formula & case & theory & remark & result \\
\hline
clean (100) surface of TiN & reaction [C6H5N]H* + TiCl4 → [C6H5N]TiCl3* + HCl at a full inhibitor layer of aniline (bound by aniline → C6H6N* + ½ H2; 4.5 per nm²), less one molecule per cell,, 1.78 nm² supercell & r2SCAN+rVV10 & not checked against measurements & reaction energy (from the separated reactants to the separated products) -1.23 eV \\
amorphous SiO2 surface bearing 4.1 OH groups per nm² & reaction [C4H9O3P]H* + HfCl4 → [C4H9O3P]HfCl3* + HCl at a full inhibitor layer of butylphosphonic acid (bound by BuPO3H2 + OH* → PC4H10O3* + H2O; 3.4 per nm²), 1.45 nm² supercell & HSE06-D3(BJ)//r2SCAN+rVV10 & not checked against measurements; a chelated product may be lower; one patch of a glass that a learned potential made; the slab has a lower form & reaction energy (from the separated reactants to the adsorbed products) -1.19 eV \\
hydroxylated m-ZrO2(-111) with 4.5 bridging OH/nm² & reaction MoCl5 → MoCl4* + Cl* at a full inhibitor layer of (dimethylamino)trimethylsilane (bound by SiMe3(NMe2) + H* → SiC3H9* + C2H7N; 3.0 per nm²), 1.33 nm² supercell & HSE06-D3(BJ)//r2SCAN+rVV10 & not checked against measurements; in the adsorbed product the ligand only bridges to the surface & reaction energy (from the separated reactants to the adsorbed products) -0.69 eV \\
reaction Ti(N(CH3)2)2(C2H5)Cl* + H* → Ti(N(CH3)2)2Cl* + C2H6* on Al-terminated Al3Ti(110) & - & rev-vdW-DF2 & this method puts whole depositions too far uphill & reaction energy (each species adsorbed separately) -0.73 eV \\
bare W(110) slab & reaction ZrCp(NMe2)3 → Zr(C5H5)(NMe2)2* + NMe2* (ZrCp(NMe2)3 = (cyclopentadienyl)tris(dimethylamido)zirconium), 1.13 nm² supercell & optB88-vdW//r2SCAN+rVV10 & not checked against measurements & reaction energy (from the separated reactants to the adsorbed products, with the surface annealed) -3.76 eV \\
amorphous HfO2 surface bearing 6.7 OH groups per nm² & reaction O-H* + Hf(MeCp)2Me(OMe) → O-Hf(MeCp)2(OMe)* + CH4 (Hf(MeCp)2Me(OMe) = methoxo(methyl)bis(methylcyclopentadienyl)hafnium), 1.19 nm² supercell & r2SCAN+rVV10 & not checked against measurements; one patch of a glass that a learned potential made & reaction energy (from the separated reactants to the adsorbed products) -2.82 eV; reaction energy (from the separated reactants to the separated products) -2.50 eV; desorption energy of the gaseous product 0.32 eV \\
Cl loss from SiCl2N(C(CH3)(NCH3))(CH3)* to give SiClN(C(CH3)(NCH3))(CH3)* + Cl* on the Ni/Si-terminated (111) facet of NiSi & - & optB88-vdW//rev-vdW-DF2 & not checked against measurements & reaction energy (each species adsorbed separately) -0.22 eV \\
loss of one H atom from adsorbed CH2CHCH to the Ir(211) surface, leaving CH2CHC* and H* & - & RPBE//rev-vdW-DF2 & not checked against measurements & reaction energy (each species adsorbed separately) -0.08 eV \\
amorphous Al3O3N & reaction Al-O + H2O → Al-OH + H-O of one molecule with one Al-O bond, mean over 3 typical bonds & r2SCAN+rVV10 & this method missed its lab check on reaction energies; a learned potential made the glass; the search is unsure in glasses with a metal; many such bonds gave no path; at some sites the attacked bond doesn't fully break; at some sites it includes a lasting rearrangement of the glass & reaction energy (from the free gas and the empty glass, negative if favourable) 0.78 eV \\
Langmuir–Hinshelwood reaction between C6H6* and O* giving cyclo[CCHCHCHCHCH]* and OH* on Rh(211) & - & RPBE//rev-vdW-DF2 & not checked against measurements & reaction energy (each species adsorbed separately) 0.49 eV \\
amorphous Si3N4 with 4.3 NH2 and 4.3 NH per nm² & reaction N-H* + SiMe(NMe2)3 → N-SiMe(NMe2)2* + HNMe2 (SiMe(NMe2)3 = tris(dimethylamino)(methyl)silane), 1.16 nm² cell & HSE06-D3(BJ)//r2SCAN+rVV10 & not checked against measurements; its edge-sharing tetrahedra may be unusually reactive; one patch of a glass that a learned potential made; the slab has a lower form & reaction energy (from the separated reactants to the adsorbed products) -1.22 eV; reaction energy (from the separated reactants to the separated products) -0.73 eV; desorption energy of the gaseous product 0.49 eV \\
dissociation of adsorbed HCN into adsorbed CN and H on the Si/Ti-terminated Ti5Si3(0001) surface & - & r2SCAN+rVV10//rev-vdW-DF2 & not checked against measurements; run without spin, with rev-vdW-DF2's change with spin added; the program warned about an electronic state & reaction energy (each species adsorbed separately) -0.15 eV \\
reaction Zr(CH3)(Cp)* → Zr(CH3)* + (Cp)* on Si-terminated ZrSi2(021) (axes c < a < b) & - & optB88-vdW//rev-vdW-DF2 & this method puts whole depositions too far uphill & reaction energy (each species adsorbed separately) 1.21 eV \\
reaction Co(acac)* → Co* + acac* on Si-terminated CoSi2(111) & acac: acetylacetonate & optB88-vdW//rev-vdW-DF2 & this method puts whole depositions too far uphill & reaction energy (each species adsorbed separately) -0.13 eV \\
scission of RhH(PF3)* into Rh(PF3)* and H* on Si-terminated MnP-type RhSi(011) (cell axes ordered b < a < c) & - & rev-vdW-DF2 & this method puts whole depositions too far uphill & reaction energy (each species adsorbed separately) 0.18 eV \\
loss of one Cl ligand from Al(CH3CH(CH2)CH3)Cl2* to form Al(CH3CH(CH2)CH3)Cl* and Cl* on Al3Ta(110) with Al termination & - & rev-vdW-DF2 & this method puts whole depositions too far uphill & reaction energy (each species adsorbed separately) 0.47 eV \\
reaction CH3C(O)NCH2* + O* → CH3C(O)NCH* + OH* on the Cu(111) surface & - & RPBE//rev-vdW-DF2 & not checked against measurements & reaction energy (each species adsorbed separately) 0.23 eV \\
bare Co(0001) slab & reaction HfCl4 → HfCl3* + Cl* at a full inhibitor layer of 3-hexyne (bound by hexyne → C6H9* + ½ H2; 3.4 per nm²), less one molecule per cell,, 1.47 nm² supercell & rev-vdW-DF2//r2SCAN+rVV10 & not checked against measurements & reaction energy (from the separated reactants to the adsorbed products) -0.61 eV \\
amorphous HfAl2O5 & reaction Hf-O + HF → Hf-F + H-O of one molecule with one Hf-O bond, lowest found in a search over such bonds & r2SCAN on r2SCAN+rVV10 geometries & the same calculation in r2SCAN+rVV10 missed its lab check on reaction energies; a learned potential made the glass; the search is unsure in glasses with a metal; the attacked bond doesn't fully break & reaction energy (from the free gas and the empty glass, negative if favourable) -1.25 eV \\
bare Ru(0001) slab & reaction HfCp(NMe2)3 → Hf(C5H5)(NMe2)2* + NMe2* (HfCp(NMe2)3 = (cyclopentadienyl)tris(dimethylamido)hafnium) at a full inhibitor layer of butylamine (bound by BuNH2 → C4H10N* + ½ H2; 2.5 per nm²), 1.57 nm² supercell & r2SCAN+rVV10 & not checked against measurements; the inhibitors move aside, over an unknown barrier & reaction energy (from the separated reactants to the adsorbed products) 0.03 eV \\
dissociation of adsorbed SiCl3OCH(CH3)2 into adsorbed SiCl2OCH(CH3)2 and Cl on Si/Ti-terminated C54 TiSi2(131) (a < b < c setting) & - & rev-vdW-DF2 & not checked against measurements & reaction energy (each species adsorbed separately) -2.39 eV \\
H-precovered Si(001)-(2×1), reaction site excepted, with one Ga atom in the subsurface directly under the site & reaction Ge2H6(g) → GeH3* + GeH3* (dissociative adsorption) at the two atoms of one dimer (bare Si and bare Si), 2.36 nm² surface cell & RPBE//r2SCAN+rVV10 & not checked against measurements; other bonds change too; the product isn't quite the equation's & reaction energy (from the separated reactants to the product) -0.16 eV \\
dissociation of adsorbed CHCHCH into adsorbed CHCHC and H on the Hf/N-terminated HfN(100) surface & - & rev-vdW-DF2 & not checked against measurements; the program warned about an electronic state & reaction energy (each species adsorbed separately) 0.66 eV \\
Ta(CH3)NCl2* + CH3* formation from Ta(CH3)2NCl2* on the (10-11) plane of ε-TaN with a terminating N layer & - & rev-vdW-DF2 & this method puts whole depositions too far uphill & reaction energy (each species adsorbed separately) -1.00 eV \\